Calculated properties

Q: What does r2SCAN+rVV10 give for the reaction H2(g) + F* → H* + HF(g) (exchange with a surface group; the two bonds swap partners) at a surface Ge atom on F-passivated Ge(001)-(2×1) (lateral cell area of 2.56 nm²)?
A: The d(H–Ge) at the TS (bond formed) is 1.83 Å, the d(H–F) at the TS (bond formed) is 1.36 Å, the R(H-H) in the transition-state geometry, bond broken is 0.91 Å, the d(Ge–F) at the TS (bond cleaved) is 2.09 Å and the νi(TS), lower bound is 1003 1/cm.